| Crystal | Space group | Case | Theory | Remark | Isotropic ²⁹Si hyperfine coupling a [MHz] | Axial ²⁹Si hyperfine coupling b (A∥ = a + 2b) [MHz] |
|---|---|---|---|---|---|---|
| α-quartz SiO2 | P3221 | N on O's site next to Zr on Si's site, charge +2, spin 1/2, about C1 symmetry, nucleus: Si with 4 O at 1.58 to 1.74 Å, 2.74 Å from the atom with the most spin | HSE06 | the isotropic part lacks core polarization | 5.71 | -1.14 |
| zinc-blende SiGe | F-43m | Ni on Si's site, an ordered alloy, charge +1, spin 1/2, about C3v symmetry, nucleus: Si with 4 Ge at 2.40 Å, 7.84 Å from the atom with the most spin, mean of 3 alike | HSE06 | sensitive to the k-mesh; the isotropic part lacks core polarization | -4.67 | -1.19 |